Computed values

ordered Mg0.8Cd0.2S [I-4m2, tetragonal] by HSE06 hybrid DFT => calculated bandgap 3.83 eV